Calculated properties

We ran DFT (LDA) on polar orthorhombic (Pca21) Hf0.75Zr0.25O2 with Gd on 6.25% of the cation sites and compensating vacancies on 1.56% of the O sites (stress-free, one quasi-random Hf23Zr7Gd2O63 cell, single domain, axis 1 the long one and 3 along the polarization as counted from fluorite) (remark: not checked against measurements) and found that its elastic stiffness constant C$_{44}$ is 88 GPa, its elastic stiffness constant C$_{55}$ is 87 GPa and its elastic stiffness constant C$_{66}$ is 123 GPa.

We ran DFT (LDA) on polar orthorhombic (Pca21) ZrO$_{2}$ with Sn on 6.25% of the cation sites (coherently strained (111) film, 0% biaxial, disorder represented by one Zr$_{30}$Sn$_{2}$O$_{64}$ quasirandom cell, single ferroelectric domain, 1-axis long, 3-axis parallel to the fluorite-referenced polarization) (remark: not checked against measurements) and found that its elastic stiffness constant C$_{44}$ is 87 GPa, its elastic stiffness constant C$_{55}$ is 89 GPa and its elastic stiffness constant C$_{66}$ is 128 GPa.

We ran DFT (r2SCAN) on the polar Pca2₁ phase of HfO$_{2}$ with 12.5 cat.% Y and compensating vacancies on 3.12% of O sites (coherently strained (111) film, -2% biaxial, disorder represented by one Hf$_{28}$Y$_{4}$O$_{62}$ quasirandom cell, single ferroelectric domain, 1-axis long, 3-axis parallel to the fluorite-referenced polarization) (remark: not checked against measurements) and found that its elastic stiffness constant C$_{44}$ is 82 GPa, its elastic stiffness constant C$_{55}$ is 73 GPa and its elastic stiffness constant C$_{66}$ is 108 GPa.

We ran DFT (r2SCAN) on polar orthorhombic (Pca21) HfO$_{2}$ with Sc on 12.5% of the cation sites and W on 6.25% of the cation sites (fully relaxed, one Hf$_{26}$Sc$_{4}$W$_{2}$O$_{64}$ special quasirandom structure (SQS), single-domain, x_1 along the long axis and x_3 along P, with P referenced to fluorite) (remark: not checked against measurements) and found that its elastic stiffness constant C$_{44}$ is 90 GPa, its elastic stiffness constant C$_{55}$ is 77 GPa and its elastic stiffness constant C$_{66}$ is 119 GPa.

When polar orthorhombic (Pca21) Hf$_{0.5}$Zr$_{0.5}$O$_{2}$ with Zn on 6.25% of the cation sites and W on 6.25% of the cation sites (fully relaxed, one Hf$_{14}$Zr$_{14}$Zn$_{2}$W$_{2}$O$_{64}$ special quasirandom structure (SQS), single-domain, x_1 along the long axis and x_3 along P, with P referenced to fluorite) is calculated with hybrid DFT (HSE06) (remark: not checked against measurements), the elastic stiffness constant C$_{44}$ is 84 GPa, the elastic stiffness constant C$_{55}$ is 71 GPa and the elastic stiffness constant C$_{66}$ is 103 GPa.

We ran hybrid DFT (HSE06) on polar orthorhombic (Pca21) Hf$_{0.5}$Zr$_{0.5}$O$_{2}$ with Sr on 6.25% of the cation sites and W on 6.25% of the cation sites (fully relaxed, one Hf$_{14}$Zr$_{14}$Sr$_{2}$W$_{2}$O$_{64}$ special quasirandom structure (SQS), single-domain, x_1 along the long axis and x_3 along P, with P referenced to fluorite) (remark: not checked against measurements) and found that its elastic stiffness constant C$_{44}$ is 82 GPa, its elastic stiffness constant C$_{55}$ is 64 GPa and its elastic stiffness constant C$_{66}$ is 105 GPa.

We ran r2SCAN+rVV10 on polar orthorhombic (Pca21) ZrO2 with Sc on 6.25% of the cation sites and W on 3.12% of the cation sites (stress-free, one quasi-random Zr29Sc2WO64 cell, single domain, axis 1 the long one and 3 along the polarization as counted from fluorite) (remark: not checked against measurements) and found that its elastic stiffness constant C$_{44}$ is 86 GPa, its elastic stiffness constant C$_{55}$ is 85 GPa and its elastic stiffness constant C$_{66}$ is 122 GPa.

We ran r2SCAN+rVV10 on polar orthorhombic (Pca21) Hf$_{0.5}$Zr$_{0.5}$O$_{2}$ with Sc on 9.38% of the cation sites and P on 9.38% of the cation sites (fully relaxed, one Hf$_{13}$Zr$_{13}$Sc$_{3}$P$_{3}$O$_{64}$ special quasirandom structure (SQS), single-domain, x_1 along the long axis and x_3 along P, with P referenced to fluorite) (remark: not checked against measurements) and found that its elastic stiffness constant C$_{44}$ is 69 GPa, its elastic stiffness constant C$_{55}$ is 55 GPa and its elastic stiffness constant C$_{66}$ is 80 GPa.

When the polar Pca2₁ phase of Hf$_{0.5}$Zr$_{0.5}$O$_{2}$ with 12.5 cat.% Pr and compensating vacancies on 3.12% of O sites (fully relaxed, one Hf$_{14}$Zr$_{14}$Pr$_{4}$O$_{62}$ special quasirandom structure (SQS), single-domain, x_1 along the long axis and x_3 along P, with P referenced to fluorite) is calculated with DFT (r2SCAN) (remark: not checked against measurements), the elastic stiffness constant C$_{44}$ is 74 GPa, the elastic stiffness constant C$_{55}$ is 57 GPa and the elastic stiffness constant C$_{66}$ is 93 GPa.

When polar orthorhombic (Pca21) HfO2 with La on 6.25% of the cation sites and V on 6.25% of the cation sites (stress-free, one quasi-random Hf28La2V2O64 cell, single domain, axis 1 the long one and 3 along the polarization as counted from fluorite) is calculated with DFT (PBEsol) (remark: not checked against measurements), the elastic stiffness constant C$_{44}$ is 71 GPa, the elastic stiffness constant C$_{55}$ is 59 GPa and the elastic stiffness constant C$_{66}$ is 84 GPa.

When polar orthorhombic (Pca21) HfO2 with La on 12.5% of the cation sites and Mo on 6.25% of the cation sites (stress-free, one quasi-random Hf26La4Mo2O64 cell, single domain, axis 1 the long one and 3 along the polarization as counted from fluorite) is calculated with DFT (PBEsol) (remark: not checked against measurements), the elastic stiffness constant C$_{44}$ is 72 GPa, the elastic stiffness constant C$_{55}$ is 59 GPa and the elastic stiffness constant C$_{66}$ is 94 GPa.

When polar orthorhombic (Pca2_1) ZrO$_{2}$, Sr on 3.12% of cation sites, compensating O vacancies on 1.56% of O sites, uncompensated O vacancies on 3.12% of O sites (fully relaxed, one Zr$_{31}$SrO$_{61}$ special quasirandom structure (SQS), single-domain, x_1 along the long axis and x_3 along P, with P referenced to fluorite) is calculated with r2SCAN+rVV10 (remark: not checked against measurements), the elastic stiffness constant C$_{44}$ is 80 GPa, the elastic stiffness constant C$_{55}$ is 78 GPa and the elastic stiffness constant C$_{66}$ is 107 GPa.

When the polar Pca2₁ phase of Hf$_{0.25}$Zr$_{0.75}$O$_{2}$ with 3.12 cat.% Mg and compensating vacancies on 1.56% of O sites (fully relaxed, one Zr$_{24}$Hf$_{7}$MgO$_{63}$ special quasirandom structure (SQS), single-domain, x_1 along the long axis and x_3 along P, with P referenced to fluorite) is calculated with hybrid DFT (HSE06) (remark: not checked against measurements), the elastic stiffness constant C$_{44}$ is 85 GPa, the elastic stiffness constant C$_{55}$ is 75 GPa and the elastic stiffness constant C$_{66}$ is 114 GPa.